Simulation summary

Crystal; System; Method; Remark; O 1s BE shift (initial state only) vs. mean O BE of the defect-free film [eV]; Initial-state oxygen 1s core-electron binding energy minus that of the same atom without the defect [eV]
amorphous InGaZnO4 cooled from the melt at 270 K/ps; "O atom (bonded to 2 In, 1 Ga and 1 Zn; 3.35 Å from the defect) at an O vacancy (charge +2; the missing O was bonded to 1 In, 1 Ga and 1 Zn; nearest metals Zn at 2.0 Å, In at 2.3 Å, Ga at 2.5 Å, Zn at 3.1 Å and In at 3.3 Å)"; r2SCAN; "not checked against measurements; a learned potential made the glass; without the cell's charged background, about 0.2 eV higher per unit of positive charge; with the core hole its sign may differ"; -0.04; 0.04